Simulation summary

With r2SCAN+rVV10, we obtain for a substrate-free brookite-type TiO2 film ((111) orientation, 3 cation layers) (indexed with a = 9.2 Å, b = 5.4 Å, c = 5.1 Å, no adsorbates) (remark: not checked against measurements) an average bond length d_avg of surface O coordinated to 2 metal atoms of 1.82 Å, a mean Bader charge q_B of μ_2-O at the surface of -1.06 e, an average bond length d_avg of surface O coordinated to 3 metal atoms of 1.97 Å and a mean Bader charge q_B of μ_3-O at the surface of -1.19 e.

With RPBE//rev-vdW-DF2, we obtain for the reaction C2H6* → 2 CH3* on Si/Ti-terminated C54-TiSi2(131) (axes a < b < c) (remark: not checked against measurements) a surface reaction energy ΔE, each adsorbate in its own cell of 0.37 eV.

Calculations on In–N bond cleavage in In(OH)2(H2O)-NH2 (a cluster model of InN) by OH⁻ in aqueous solution (hydrolysis in 1 M etchant with 3 extra explicit solvent waters) with ωB97M-V/SMD//B3LYP-D4 (remark: this method missed its lab check; the change with temperature is unreliable; the metal has fewer neighbors than in many solids, so may react far more easily than its film; the metal may hold too few waters; ωB97M-V's barriers on metals are below measured ones) yield a ΔG‡ at 80 °C (maximum rise in G from the reactants or any prior minimum) of 27.4 kJ mol⁻¹ and a base-10 logarithm of the per-bond Eyring rate in s⁻¹ at 80 °C and an etchant concentration of 1 mol L⁻¹ of 8.8.

With HSE06 on r2SCAN geometries, we obtain for an O atom (bonded to 2 In, 1 Ga and 1 Zn at 1.85 to 2.31 Å) in amorphous multicomponent oxide with In, Ga and Zn cations in a mole ratio of 2:1:2 (quenched, defect-free, sample ID 2) (remark: such values missed their lab check; a learned potential made the glass) a ¹⁷O C_Q of 2.87 MHz.

With DFT-r2SCAN, we obtain for a Zn atom (bonded to 4 O; to 5 O without the defect; 2.13 Å from the defect) at an O vacancy (charge 0; the missing O was bonded to 1 In, 1 Ga and 2 Zn; nearest metals In at 1.7 Å, Zn at 1.9 Å, Zn at 2.1 Å, Ga at 2.6 Å and In at 3.3 Å) in glassy InGaZnO4 (remark: such values missed their lab check; a learned potential made the glass) a C_Q (e²qQ/h) of ⁶⁷Zn of 15.5 MHz and an electric-field-gradient (EFG) asymmetry η of 0.75.

With r2SCAN+rVV10, we obtain for tricarbonyl(trimethylenemethane)ruthenium adsorbed on a full inhibitor layer of benzotriazole (bound by benzotriazole → C6H4N3* + ½ H2; 4.7 per nm²), less one molecule per cell, on bare copper(111) (slab cell with a surface area of 1.48 nm²) (remark: not checked against measurements) an energy change on adsorption of the intact molecule (negative if bound) of -0.58 eV.

With optB88-vdW//rev-vdW-DF2, we obtain for CHCCHCHCHO_ads on molybdenum (110) (remark: the same calculation in rev-vdW-DF2 missed its lab check) an adsorption energy (negative values indicate binding) of -5.96 eV and an E_f [CH4(g)/H2O(g)/H2(g) reference] of 2.98 eV.

Calculations on rutile TiO2 with 3 Ga substituting for Ti and 1 Ga interstitial per 16 formula units (most stable arrangement identified, P1 cell fully relaxed at 0 GPa) with DFT-PBEsol (remark: not checked against measurements; the rutile cell can't hold a distortion that may lower it) yield a calculated VBM–CBM gap of 2.2 eV.